Calculated properties

- Cu₂HgSiTe₄ (I-4), temperature: 600, bands: hse06, carriers: electrons, doping: 19: AMSET without the carriers' screening of phonons (r²SCAN's bands fitted to HSE06's, with spin-orbit coupling) ratio of POP to total scattering rate for electrons in the pristine crystal at T = 600 K 85 %, electron POP scattering rate at 600 K (undoped crystal) 45.7 per ps, thermoelectric power from AMSET for 10¹⁹ electrons/cm³ at 600 K -276 uV/K
- LuAgMgTe3 (R3m): AMSET without the carriers' screening of phonons (r²SCAN's bands fitted to HSE06's, with spin-orbit coupling) ratio of POP to total scattering rate for electrons in the pristine crystal at T = 600 K 94 %, n-type power factor anisotropy at 600 K (AMSET, best-axis peak over worst-axis value at the same doping) 5.8, n-type PF_max at 600 K (AMSET, best axis) 21.6 μW/(cm K²), electrical conductivity at an electron concentration of 10¹⁹ cm⁻³ and 600 K (AMSET) 27 S/cm, μe (n = 10¹⁹ cm⁻³, 600 K, AMSET) 17 cm²/Vs
- AgTe (Pbca), temperature: 600, bands: hse06, carriers: electrons, doping: 19: AMSET without the carriers' screening of phonons (r²SCAN's bands fitted to HSE06's, with spin-orbit coupling) ratio of POP to total scattering rate for electrons in the pristine crystal at T = 600 K 77 %, electron POP scattering rate at 600 K (undoped crystal) 92.4 per ps, electrical conductivity at an electron concentration of 10¹⁹ cm⁻³ and 600 K (AMSET) 35 S/cm, thermoelectric power from AMSET for 10¹⁹ electrons/cm³ at 600 K -469 uV/K
- AgCdInS₃ (Cm): AMSET without the carriers' screening of phonons (r²SCAN's bands fitted to HSE06's, with spin-orbit coupling) ratio of POP to total scattering rate for electrons in the pristine crystal at T = 600 K 93 %, n-type power factor anisotropy at 600 K (AMSET, best-axis peak over worst-axis value at the same doping) 1.1, n-type PF_max at 600 K (AMSET, best axis) 4.4 μW/(cm K²), electrical conductivity at an electron concentration of 10¹⁹ cm⁻³ and 600 K (AMSET) 125 S/cm, μe (n = 10¹⁹ cm⁻³, 600 K, AMSET) 78 cm²/Vs
- AgCuSiTe₃ (Cc), temperature: 600, bands: hse06, carriers: electrons, doping: 19: AMSET without the carriers' screening of phonons (r²SCAN's bands fitted to HSE06's, with spin-orbit coupling) ratio of POP to total scattering rate for electrons in the pristine crystal at T = 600 K 78 %, electron POP scattering rate at 600 K (undoped crystal) 24.6 per ps, thermoelectric power from AMSET for 10¹⁹ electrons/cm³ at 600 K -221 uV/K
- ordered Mg₀.₂₅Hg₀.₅Cd₀.₂₅Se (I-42m): AMSET without the carriers' screening of phonons (r²SCAN's bands fitted to HSE06's, with spin-orbit coupling) ratio of POP to total scattering rate for electrons in the pristine crystal at T = 600 K 98 %, n-type power factor anisotropy at 600 K (AMSET, best-axis peak over worst-axis value at the same doping) 1.1, n-type PF_max at 600 K (AMSET, best axis) 2.9 μW/(cm K²), electrical conductivity at an electron concentration of 10¹⁹ cm⁻³ and 600 K (AMSET) 163 S/cm, μe (n = 10¹⁹ cm⁻³, 600 K, AMSET) 102 cm²/Vs
- PdS₂ (C2/c), temperature: 600, bands: hse06, carriers: electrons, doping: 19: AMSET without the carriers' screening of phonons (r²SCAN's bands fitted to HSE06's, with spin-orbit coupling) ratio of POP to total scattering rate for electrons in the pristine crystal at T = 600 K 83 %, electron POP scattering rate at 600 K (undoped crystal) 9.7 per ps, thermoelectric power from AMSET for 10¹⁹ electrons/cm³ at 600 K -351 uV/K
- Ag₂MgSiSe₄ (I-42m): AMSET without the carriers' screening of phonons (r²SCAN's bands fitted to HSE06's, with spin-orbit coupling) ratio of POP to total scattering rate for electrons in the pristine crystal at T = 600 K 92 %, n-type power factor anisotropy at 600 K (AMSET, best-axis peak over worst-axis value at the same doping) 1.1, n-type PF_max at 600 K (AMSET, best axis) 4.9 μW/(cm K²), electrical conductivity at an electron concentration of 10¹⁹ cm⁻³ and 600 K (AMSET) 133 S/cm, μe (n = 10¹⁹ cm⁻³, 600 K, AMSET) 83 cm²/Vs